Simulation summary

PBEsol on HSE06 geometries predicts that Li on Ga's site next to interstitial F in wurtzite GaN in P63mc (charge -2, spin 1/2, about Cs symmetry, nucleus: Ga with 4 N at 1.93 to 1.98 Å, 1.93 Å from the atom with the most spin, mean of 2 alike) has an e²qQ/h for ⁶⁹Ga of 18.5 MHz and a site spin magnetisation (Voronoi-cell integration) of -0.005 electrons.

r2SCAN on HSE06 geometries gives a Tc substitutional on Ga in β-gallium oxide in C2/m, #12 (charge +3, spin 1/2, on the Ga site with 4 O at a mean 1.84 Å, about Cs symmetry, nucleus: Ga with 6 O at 1.90 to 2.23 Å, 3.55 Å from the atom with the most spin, mean of 2 alike) an e²qQ/h for ⁶⁹Ga of 22.0 MHz and a site spin magnetisation (Voronoi-cell integration) of 0.006 electrons.

HSE06 hybrid DFT predicts that the vacancy-tungsten pair (VIn–WIn) in monoclinic ZnGaInO₄ in P2/m (Ga and Zn ordered in rows, charge -1, spin 1/2, on the In site with 6 O at a mean 2.19 Å and the In site with 6 O at a mean 2.19 Å, about C1 symmetry, nucleus: Ga with 5 O at 1.87 to 2.17 Å, 3.57 Å from the atom with the most spin) (remark: sensitive to the k-mesh) has an e²qQ/h for ⁶⁹Ga of 15.4 MHz, a η of 0.37, a site spin magnetisation (Voronoi-cell integration) of 0.005 electrons, a s contribution to the site's PAW-sphere spin magnetisation of 0.003 electrons, a spin-up minus spin-down p occupation in the atom's PAW sphere of 0.003 electrons and a d-projected spin magnetization within the atom's PAW sphere of 0.001 electrons.

PBEsol on HSE06 geometries gives the oxygen-gallium pair (Oᵢ–Ga_Si) in 4H-SiC (4H polytype, charge 0, spin 1/2, on the quasi-cubic site of Si, about Cs symmetry, nucleus: Ga with 3 C at 1.94 to 1.96 Å and 1 O at 2.01 Å, part of the defect, 2.45 Å from the atom with the most spin) an e²qQ/h for ⁶⁹Ga of 87.2 MHz and a site spin magnetisation (Voronoi-cell integration) of 0.013 electrons.

HSE06 hybrid DFT gives the gallium-gallium pair (GaMg–GaMg) in rocksalt MgO (charge +1, spin 1/2, about C2v symmetry, nucleus: Ga with 6 O at 2.03 to 2.04 Å, part of the defect, 3.07 Å from the atom with the most spin) (remark: this charge is never the stable one) an e²qQ/h for ⁶⁹Ga of 2.63 MHz, a η of 0.01, a site spin magnetisation (Voronoi-cell integration) of 0.005 electrons, a s contribution to the site's PAW-sphere spin magnetisation of 0.005 electrons, a spin-up minus spin-down p occupation in the atom's PAW sphere of -0.001 electrons and a d-projected spin magnetization within the atom's PAW sphere of -0.001 electrons.

HSE06 hybrid DFT gives the gallium-gallium pair (GaZr–GaZr) in m-ZrO₂ (charge -1, spin 1/2, about C1 symmetry, nucleus: Ga with 4 O at 1.91 to 1.94 Å, part of the defect, 2.61 Å from the atom with the most spin) (remark: this charge is never the stable one) an e²qQ/h for ⁶⁹Ga of 32.9 MHz, a η of 0.34, a site spin magnetisation (Voronoi-cell integration) of -0.005 electrons, a s contribution to the site's PAW-sphere spin magnetisation of -0.003 electrons and a spin-up minus spin-down p occupation in the atom's PAW sphere of -0.005 electrons.

PBEsol on HSE06 geometries gives Ga on Ge's site next to Si on Ge's site in rutile GeO2 in P42/mnm (charge +1, spin 1, about Cs symmetry, nucleus: Ga with 6 O at 1.87 to 2.10 Å, part of the defect, 2.1 Å from the atom with the most spin) (remark: not a gapped ground state in this method) an e²qQ/h for ⁶⁹Ga of 20.6 MHz and a site spin magnetisation (Voronoi-cell integration) of -0.007 electrons.